DFT results

Q: What does r²SCAN ΔSCF on r²SCAN+rVV10 geometries give for a C atom (bonded to H, 2 C and Ru; one of 5 alike) of intact adsorbed (benzene)(1,3-cyclohexadiene)ruthenium on clean (100) surface of TiN (surface concentration Γ = 0.86 nm⁻²) (remark: not checked against measurements; partly dissociated, with a bond stretched by over 18%)?
A: The core-level C 1s binding-energy shift (relative to C bonded to H, 2 C and Ru in gaseous Ru(C6H6)(chd), 1.43, 1.52 and 2.16 Å from its heavy neighbours, after adding the adsorbate-free surface's work function) is -1.93 eV, the initial-state part of the C 1s shift (relative to C bonded to H, 2 C and Ru in gaseous Ru(C6H6)(chd), 1.43, 1.52 and 2.16 Å from its heavy neighbours, after adding the adsorbate-free surface's work function) is 0.17 eV and the final-state (screening) part of the C 1s shift (relative to C bonded to H, 2 C and Ru in gaseous Ru(C6H6)(chd), 1.43, 1.52 and 2.16 Å from its heavy neighbours, after adding the adsorbate-free surface's work function) is -2.10 eV.